Computed values

Task: estimate the r²SCAN+rVV10 result for Rh6CoNiAl8 (I4/mmm) (+3% biaxial strain in the (001) plane, other dimensions held).
Answer: density of states within about 0.4 eV of the Fermi energy 0.380 states/eV per atom, strain energy 32.36 meV per atom and mean in-plane stress (negative in compression) 12.63 GPa